{"compound": "AgAuO2", "space_group": "Cmcm, no. 63", "system": "on the lattice of NaAuO2", "method": "vdW-DF2", "N(E) within ~0.2 eV of EF [states/eV per atom]": 0.130}
{"compound": "Co2HfSi2", "space_group": "I4/mmm, no. 139", "method": "HLE17", "N(E) within ~0.2 eV of EF [states/eV per atom]": 0.550}
{"compound": "MgNiO2", "space_group": "I4_1/amd, no. 141", "system": "-1% biaxial strain in the (001) plane", "method": "LDA", "remark": "not the ground state", "N(E) within ~0.2 eV of EF [states/eV per atom]": 0.438, "spin polarization ratio near the Fermi energy [%]": 7.63, "maximum atom-resolved spin moment [μB]": 0.772}
{"compound": "NaAgH3", "space_group": "I4/mmm, no. 139", "method": "r2SCAN", "N(E) within ~0.2 eV of EF [states/eV per atom]": 0.098}
{"compound": "TaZnGaAl", "space_group": "I-4m2, no. 119", "method": "r2SCAN", "N(E) within ~0.2 eV of EF [states/eV per atom]": 0.309, "average electron speed at the Fermi level [10⁵ m/s]": 6.074, "polarization-averaged intraband plasma energy [eV]": 4.672, "ħω_p,ab [eV]": 4.620, "ħω_p,c [eV]": 4.775, "direction-averaged ρλ [10⁻¹⁶ Ω m²]": 15.30}
{"compound": "WAl2Cu", "space_group": "P4/mmm, no. 123", "system": "on the lattice of WPt2Cu", "method": "SG4", "N(E) within ~0.2 eV of EF [states/eV per atom]": 0.534}
{"compound": "WPd4", "space_group": "I4/m, no. 87", "method": "HSE06", "N(E) within ~0.2 eV of EF [states/eV per atom]": 0.535}
{"compound": "Ba2AuIn3", "space_group": "Cm, no. 8", "system": "-1.5% biaxial strain in the (001) plane", "method": "r2SCAN", "N(E) within ~0.2 eV of EF [states/eV per atom]": 0.628, "elastic strain energy [meV atom⁻¹]": 3.124, "half-trace of the in-plane stress tensor (compression negative) [GPa]": -1.112}
{"compound": "Ag3Au3O4", "space_group": "R-3m, no. 166", "method": "MN15-L", "N(E) within ~0.2 eV of EF [states/eV per atom]": 0.639}
{"compound": "SrMgAl3", "space_group": "I-4m2, no. 119", "method": "revTPSS", "N(E) within ~0.2 eV of EF [states/eV per atom]": 0.266}
{"compound": "L21 Ni2MgSb", "method": "LDA", "N(E) within ~0.2 eV of EF [states/eV per atom]": 0.393, "average electron speed at the Fermi level [10⁵ m/s]": 6.617}
{"compound": "V2Pd", "space_group": "Fd-3m, no. 227", "method": "r2SCAN", "N(E) within ~0.2 eV of EF [states/eV per atom]": 1.042, "polarization-averaged intraband plasma energy [eV]": 4.222, "direction-averaged ρλ [10⁻¹⁶ Ω m²]": 8.702, "ΔE (vs. P4/nmm phase) [meV atom⁻¹]": 130.2}
{"compound": "CsCo2P2", "space_group": "I4/mmm, no. 139", "system": "-0.8% uniaxial strain along [001]", "method": "PBEsol", "N(E) within ~0.2 eV of EF [states/eV per atom]": 0.445, "elastic strain energy [meV atom⁻¹]": 0.321, "σ_uniaxial (tensile > 0) [GPa]": -0.626}
{"compound": "TaMo3", "space_group": "Immm, no. 71", "system": "+3% shear strain between [010] and [001]", "method": "MVS", "N(E) within ~0.2 eV of EF [states/eV per atom]": 0.436, "average electron speed at the Fermi level [10⁵ m/s]": 7.388}
{"compound": "SrMgAg2In2", "space_group": "P-3m1, no. 164", "system": "+1.5% shear strain between [1-100] and [0001]", "method": "LDA (VWN)", "N(E) within ~0.2 eV of EF [states/eV per atom]": 0.429}
{"compound": "rock-salt TiC", "space_group": "Fm-3m", "system": "+2% uniaxial strain along [111], other dimensions held", "method": "HSE06", "N(E) within ~0.2 eV of EF [states/eV per atom]": 0.101, "elastic strain energy [meV atom⁻¹]": 6.579, "σ_uniaxial (tensile > 0) [GPa]": 10.69}
{"compound": "V3Mo", "space_group": "Immm, no. 71", "method": "r2SCAN", "N(E) within ~0.2 eV of EF [states/eV per atom]": 1.245, "average electron speed at the Fermi level [10⁵ m/s]": 3.432, "polarization-averaged intraband plasma energy [eV]": 6.034, "direction-averaged ρλ [10⁻¹⁶ Ω m²]": 5.758}
{"compound": "Cu2Sb", "space_group": "Fm-3m", "system": "on the lattice of Rh2Sb", "method": "HSE06", "N(E) within ~0.2 eV of EF [states/eV per atom]": 0.297, "average electron speed at the Fermi level [10⁵ m/s]": 11.34}
{"compound": "Ta2W3V4", "space_group": "P-3m1, no. 164", "method": "BEEF-vdW", "N(E) within ~0.2 eV of EF [states/eV per atom]": 1.170}
{"compound": "CuGeP2", "space_group": "I-42d, no. 122", "system": "-1% biaxial strain in the (001) plane", "method": "LDA", "N(E) within ~0.2 eV of EF [states/eV per atom]": 0.465, "elastic strain energy [meV atom⁻¹]": 1.175, "half-trace of the in-plane stress tensor (compression negative) [GPa]": -1.016}
{"compound": "Co3PtN", "space_group": "Pm-3m, no. 221", "method": "r²SCAN+SOC", "N(E) within ~0.2 eV of EF [states/eV per atom]": 0.818, "maximum atom-resolved spin moment [μB]": 1.756, "maximum absolute site-resolved orbital moment m_orb [μB]": 0.096}
{"compound": "TiW3", "space_group": "P2/m, no. 10", "method": "rMS-RPBEl", "N(E) within ~0.2 eV of EF [states/eV per atom]": 0.875, "average electron speed at the Fermi level [10⁵ m/s]": 4.143}
{"compound": "SrAlO3", "space_group": "Pm-3m, no. 221", "method": "AM05", "N(E) within ~0.2 eV of EF [states/eV per atom]": 0.772}
{"compound": "Mg2RuCd", "space_group": "Imm2, no. 44", "method": "WC", "N(E) within ~0.2 eV of EF [states/eV per atom]": 0.535, "average electron speed at the Fermi level [10⁵ m/s]": 4.217}
{"compound": "FeNiSi8", "space_group": "Cmmm, no. 65", "method": "r2SCAN", "N(E) within ~0.2 eV of EF [states/eV per atom]": 0.200, "polycrystalline shear modulus in the Voigt-Reuss-Hill approximation [GPa]": 92.04, "VRH-averaged elastic modulus E [GPa]": 228.2, "Poisson's ratio νH in the Hill approximation": 0.240, "longitudinal sound speed in the polycrystalline material [km s⁻¹]": 8.213, "polycrystalline shear wave velocity [km s⁻¹]": 4.805}
{"compound": "TiIrRhSn", "space_group": "I-4m2, no. 119", "method": "LDA", "remark": "doubtful: the average over energy may be far from the value at the Fermi level itself, and can even change the other way", "N(E) within ~0.2 eV of EF [states/eV per atom]": 0.521, "average electron speed at the Fermi level [10⁵ m/s]": 2.399}
{"compound": "Zr2Ni2Sn", "space_group": "Cmmm, no. 65", "system": "+0.75% biaxial strain in the (010) plane", "method": "HSE06", "N(E) within ~0.2 eV of EF [states/eV per atom]": 0.456, "elastic strain energy [meV atom⁻¹]": 1.573, "half-trace of the in-plane stress tensor (compression negative) [GPa]": 1.844}
{"compound": "Ta2Se", "space_group": "P4/nmm, no. 129", "system": "+2.4% uniaxial strain along [100]", "method": "r²SCAN+D3(BJ)", "N(E) within ~0.2 eV of EF [states/eV per atom]": 0.550, "elastic strain energy [meV atom⁻¹]": 6.302, "σ_uniaxial (tensile > 0) [GPa]": 4.428}
{"compound": "MgTaIr2", "space_group": "Pmmm, no. 47", "method": "vdW-DF-C09", "N(E) within ~0.2 eV of EF [states/eV per atom]": 0.446, "average electron speed at the Fermi level [10⁵ m/s]": 5.600}
{"compound": "CaLuSeS", "space_group": "R3m, no. 160", "method": "BLYP", "N(E) within ~0.2 eV of EF [states/eV per atom]": 0.375, "average electron speed at the Fermi level [10⁵ m/s]": 5.820}
{"compound": "In3GaSe6", "space_group": "R3", "method": "r2SCAN", "N(E) within ~0.2 eV of EF [states/eV per atom]": 0.129}
{"compound": "AuCu4", "space_group": "I4/m, no. 87", "method": "HSE06", "N(E) within ~0.2 eV of EF [states/eV per atom]": 0.232}